DFT results

Crystal; Space group; Case; Theory; Remark; Result
amorphous Ga-Zn-O with Ga:Zn = 2:1; -; O atom (bonded to 3 Ga at 1.84 to 1.88 Å), defect-free, quenched sample 1; r²SCAN; "such values missed their lab check; a learned potential made the glass"; "¹⁷O NMR quadrupolar coupling parameter C_Q 5.63 MHz; asymmetry η_Q of the quadrupole coupling tensor 0.05"
vapor-phase conversion of HfCl4 and CH3 into HfCl3 and CH3Cl by an abstraction mechanism; -; -; ωB97M-V//ωB97X-D3(BJ); "this method missed its lab check on transition metals' reaction enthalpies; strong spin-orbit coupling is left out"; "ΔH_rxn at 298 K 142.8 kJ/mol; reaction Gibbs free energy (T = 100 °C, p = 1 bar) 136.2 kJ/mol; reaction Gibbs free energy (T = 200 °C, p = 1 bar) 135.0 kJ/mol; reaction Gibbs free energy (T = 300 °C, p = 1 bar) 134.1 kJ/mol; reaction Gibbs free energy (T = 400 °C, p = 1 bar) 133.5 kJ/mol"
amorphous HfO2; -; one Kr atom, at one cell's bottleneck, in a ring of 4 Hf and 4 O atoms, centred 1.99 Å from the nearest atom of the undisturbed glass, closest contact Kr to O 2.47 Å; r2SCAN+rVV10; "not checked against measurements; a learned potential made the glass; bonds of the glass change; a lower path may be missing"; "permeation barrier (highest point on the lowest-barrier path through the glass, relative to the free gas) 5.91 eV; diffusion barrier (highest point on the lowest-barrier path through the glass, relative to the lowest-energy site) 3.85 eV; zero-point energy correction to the permeation barrier 0.03 eV"
the gas-phase reaction SeH(SiH3) → SeH + SiH3; -; -; PBE0-D3(BJ); -; "bond-breaking enthalpy at 298 K 313.3 kJ/mol; entropy of reaction at 298 K and 1 bar 135 J/(mol K)"
SiC; P6_3mc; Pb occupying the Si lattice site at a (4,4)-type quadruple Shockley fault lying in the (0001) plane, 4H polytype, Zhdanov numbers counted towards the Si face, charge 0; r2SCAN (VASP); -; "QTAIM charge of Pb in the site adjacent to the fault plane 1.1 e; minimum Pb–C separation for the site nearest the fault plane 2.149 Å; distance of the Pb atom from its nominal position when occupying the site nearest the fault plane 0.00 Å; Bader charge of Pb far from the fault 1.1 e; shortest Pb–C bond length far from the fault 2.149 Å; Pb off-site displacement (far from the fault plane) 0.01 Å"
intermediate formed when H2 oxidatively adds to Co(CH2CHCH2)(CO)2 in the gas phase to afford CoH2(CH2CHCH2)(CO)2; -; singlet, with both the old and the new bonds; ωB97X-D3(BJ); -; "entropy minus the summed entropies of the isolated reactants, all at 1 bar and 298 K -117.4 J/(mol K); sum of Hirshfeld charges on the atoms of the first reactant -0.05 e"
bare (111) face of copper; -; inhibitor layer of trimethoxy(phenyl)silane (bound by SiPh(OMe)3 → SiC9H13O3* + ½ H2), 1.48 nm² cell; rev-vdW-DF2//r2SCAN+rVV10; "r2SCAN+rVV10 missed its lab check on layers' densities and losses; the full layer is unfavourable at 200 °C and 100 Pa; this layer may not form"; "incremental reaction energy per molecule from 1.3 to 2 molecules per nm² 0.18 eV; incremental reaction energy per molecule from 2 to 2.7 molecules per nm² 0.65 eV"
the gas-phase reaction Mo(MeCp)(CO)2(NO) + Si(OH)(NH2)3 → Mo(OSi(NH2)3)(CO)2(NO) + MeCpH; -; "second reactant: a molecular model of a silanol on nitride; surface modeled: silicon nitride; MeCpH: 1-methylcyclopentadiene"; ωB97X-D3(BJ); -; "r(H–C) for the bond formed in the second product 1.11 Å; Mayer bond order of the new H-C bond in the second product 0.92"
NiSi; Pnma; free-standing (010) nanofilm (thickness 1.17 nm), 7 atomic layers, with 3.5 F atoms/nm² adsorbed in an ordered layer on the top face, 300 K, current along [001]; RPBE on rescaled r2SCAN geometries; not checked against measurements; "ballistic conductance per unit width 6.14 G₀/nm; Sharvin conductance per unit area 0.401 ×10¹⁵ S/m²; per-area ballistic conductance ratio (G/A)/(G/A)_bulk 0.819; ratio of electrical conductivity to that of the bulk for a common constant relaxation time 0.509; G_bal/G_bal,clean along the same crystal direction 0.903"
gaseous Ta(NEt2)⁻; -; quartet, anion of: (diethylamido)tantalum; ωB97X-D3(BJ); -; "q_Hirshfeld(Ta) -0.61 e; net Hirshfeld charge on the diethylamide ligand -0.38 e; integrated spin density on the Ta atom (Hirshfeld partitioning) 2.89; sum of Hirshfeld atomic spin populations over the diethylamido ligand 0.10"
bare Mo(110); -; "surface Mo atom (bonded to 10 Mo, and to Cl and Ti of the adsorbate; 0.1 Å above the adsorbate-free surface's top heavy atom; one of 2 alike) beside the adsorbed product of the step TiCl2* → TiCl* + Cl* (earlier: TiCl4 dissociates at its bond to Cl, then the fragment gives Cl to the face), coverage 0.89 per nm²"; r2SCAN on r2SCAN+rVV10 geometries; the product may have lower forms; "Mo Bader charge (ground state) 0.10 e; final-state Bader charge of Mo, including the core-hole charge -0.36 e; range of initial-state Mo 3d5/2 core-level shifts among like atoms (max − min) 0.09 eV"
L21 GaCu2Sc; -; r2SCAN structure; PBEsol + Boltzmann transport with a constant mean free path; the same calculation in r2SCAN missed its lab check; "single-band carrier concentration at 295 K from the absolute value of the mean R_H 2.44 ×10²² cm⁻³; Hall-effect mobility at 295 K per nm of carrier mean free path 2.02 cm2/V·s"
gaseous SiH2(OH2)⁻; -; doublet, in loosely held pieces, anion of: aquadihydridosilicon; ωB97X-D3(BJ); -; "zero-point energy 0.956 eV; lowest normal-mode frequency (harmonic) 105 cm-1; highest ν_harm 3888 cm-1"
bare non-crystalline InGaZnO4; -; "surface Ga atom (bonded to 4 O, and to Cl of the adsorbate; 1.9 Å below the adsorbate-free surface's top heavy atom) beside intact adsorbed BCl3, coverage 0.86 per nm²"; PBEsol ΔSCF on r2SCAN+rVV10 geometries; "its lab check passed, but had no case like this; one small patch, and a learned potential made the glass; partly dissociated, with a bond stretched by over 18%; its calibration, in a metal, may not carry over; at best metastable, as a reacted form is lower"; gallium 2p3/2 ionisation energy referred to the adsorbate-free surface's vacuum level after calibration against a single measured line 1123.33 eV
Ge(100)-(2×1), with one OH and one H on each dimer, and every OH on the same side of the row; -; "band of the rock of CH3 bonded to Si (the highest in wavenumber of 3 such; 3 modes per cell) at the reacting site after the step O-H* + SiMe3(NMe2) → O-SiMe3* + HNMe2, 1.3 nm² cell"; r2SCAN+rVV10; "not checked against measurements; this method's intensities are noisy on Si and Ge, and weak ones by twofold or more; the product may have lower forms"; I_IR per cell (E ⊥ surface) 18 km/mol
the gas-phase ion-pair formation e⁻ + InMeEt → InMe⁺ + C2H5⁻ + e⁻; -; -; r2SCAN-D4//ωB97X-D3(BJ); not checked against measurements; reaction threshold energy from thermochemistry at 0 K 8.54 eV
electron-induced loss of a singly charged oxygen cation from gas-phase VO2Br leaving neutral VOBr and 2 free electrons; -; -; r2SCAN-D4//ωB97X-D3(BJ); not checked against measurements; reaction threshold energy from thermochemistry at 0 K 19.68 eV
GaN, layered hexagonal, buckling suppressed by constraint, Sc dopant on 16.7% of cation sites; -; clamped to the wurtzite phase's (0001) plane at -3% biaxial strain, one quasi-random Ga40Sc8N48 cell; HSE06 on r2SCAN+rVV10 geometries; not checked against measurements; "VBM relative to the wurtzite film's VBM (anion-aligned) 0.38 eV; lowest unoccupied eigenvalue with the wurtzite film's set to zero (anion alignment) -0.64 eV"
reaction Co(CO)* → Co* + CO* on Si-terminated CoSi2(111) precovered with 16.1 Si per nm²; -; 1.12 nm² cell; rev-vdW-DF2; this method puts whole depositions too far uphill; ΔE_rxn (species adsorbed separately) 1.77 eV
wet-etch step in which HF and H3O⁺ in water jointly break the Ge-O bond of the GeO2 cluster model GeF3-OGe(OH)3; -; 3 further explicit waters, etchant at 1 mol/L, its parts already together, associative path; r2SCAN-D4/SMD//B3LYP-D4; "this method missed its lab check; the change with temperature is unreliable"; log10 of the Eyring rate constant per bond (s⁻¹) at 80 °C and 1 M preassociated etchant 6.9
initially bare Ru(0001), after adsorbing 5.3 Br per nm²; -; 0.76 nm² cell; r2SCAN+rVV10; -; "Q_Bader (mean, before modification) of surface Ru that ends up bonded to 1 added Br -0.06 e; mean net atomic charge (Bader) after modification, surface Ru with 1 added Br neighbours 0.08 e; ⟨d(Ru–Ru)⟩ of the intact back bonds before modification for surface Ru bonded to 1 of the added Br atoms 2.656 Å; post-modification average Ru–Ru back-bond distance (unbroken bonds) at surface Ru sites with 1 added Br 2.653 Å"
gas-phase dissociation Mo(CO)5(CNMe) → Mo(CO)5 + CNMe; -; CNMe: methyl isocyanide; ωB97M-V//ωB97X-D3(BJ); not checked against measurements; BDE at 0 K 1.76 eV
In2O3 with an amorphous structure; -; "O atom (bonded to 4 In; 3.28 Å from the defect) at an O vacancy holding one H (charge +1; as H on metal; the missing O was bonded to 3 In; nearest metals In at 1.6 Å, In at 2.2 Å, In at 2.4 Å, In at 3.1 Å and In at 3.8 Å)"; HSE06 on r2SCAN geometries; "such values missed their lab check; a learned potential made the glass; includes a lasting rearrangement of the glass"; ¹⁷O NMR quadrupolar coupling parameter C_Q -2.57 MHz
surface decomposition of CH3CC* to CH2CC* + H* on the Si termination of TaSi2(10-12); -; -; optB88-vdW//rev-vdW-DF2; not checked against measurements; ΔE_rxn (species adsorbed separately) 0.56 eV
wurtzite AlN with Be on 16.7% of the cation sites and Zr on 16.7% of the cation sites; -; stress-free, one quasi-random Al32Be8Zr8N48 cell; r²SCAN; not checked against measurements; "a lattice parameter 3.177 Å; c-axis lattice parameter 4.919 Å"
gas-phase dissociation CH2(SiMe3)2 → CH2SiMe3 + SiMe3; -; parent molecule: bis(trimethylsilyl)methane; CCSD(T)//ωB97X-D3(BJ); not checked against measurements; BDE at 0 K 3.96 eV
adsorbed atomic Si on Rh/Si-terminated RhSi(100) (B20 structure); -; ideal cut, lowest-energy termination; PBEsol + transition-state theory with r2SCAN vibrations; the same calculation in r2SCAN missed its lab check on pure metals' adatoms; "log10 of the defect diffusion coefficient in cm²/s at 300 °C along the slower of two orthogonal surface directions -8.5; log₁₀ of the surface diffusion parameter δD_s (cm³/s) for mass transport on a stoichiometric crystal at 100 °C, along the lower-diffusivity of two orthogonal in-plane axes -35.5; log₁₀ of the surface diffusion parameter δD_s (cm³/s) for mass transport on a stoichiometric crystal at 300 °C, along the lower-diffusivity of two orthogonal in-plane axes -26.2; log₁₀ of the surface diffusion parameter δD_s (cm³/s) for mass transport on a stoichiometric crystal at 400 °C, along the lower-diffusivity of two orthogonal in-plane axes -23.7"
Pr-doped tetragonal (P42/nmc) HfO2 with Pr on 6.25% of cation sites and compensating vacancies on 1.56% of O sites; -; stress-free, one quasi-random Hf30Pr2O63 cell; r2SCAN+rVV10; the tetragonal cell is distorted, and is tetragonal only on average; "average Bader charge per Pr atom 2.23 e; average Bader charge per Hf atom 2.73 e; average Bader charge per O atom -1.37 e"
diamond cubic Si; Fd-3m; nearest-neighbor Ni_i–B_Si pair, in its lowest form at each charge; HSE; it may have changed its form; E_f(ε) − E_f(0) for charge state q = -1 with E_F at the VBM, biaxial strain ε = +2% in the (001) plane, most favorable orientation 3 meV
CH3NH2(ads) → CH2NH2(ads) + H(ads) on HfSi(210) (Si termination, b < c < a setting); -; -; RPBE//rev-vdW-DF2; not checked against measurements; ΔE_rxn (species adsorbed separately) 1.06 eV
Ga2O3 with an amorphous structure; -; "Ga atom (neighbours O at 1.85, 1.85, 1.88 and 1.89 Å; nearest metal Ga at 2.97 Å; 5.01 Å from the defect) at an O vacancy holding one H (charge 0; as H on metal; the missing O was bonded to 3 Ga; nearest metals Ga at 1.7 Å, Ga at 1.9 Å, Ga at 2.5 Å, Ga at 3.3 Å and Ga at 3.3 Å)"; r²SCAN; "a learned potential made the glass; this form is never the stable one in HSE06"; "site-projected s spin magnetisation (PAW sphere) 0.006 electrons; p-electron spin moment of the atom within its PAW sphere 0.004 electrons; l = 2 spin population in the atom's PAW augmentation sphere 0.002 electrons"
gas-phase dissociation CuCl(CO)⁻ → Cu(CO)⁻ (as loosely held pieces) + Cl; -; -; ωB97M-V//ωB97X-D3(BJ); "not checked against measurements; a ground state's spin is unsure"; dissociation energy at 0 K 4.91 eV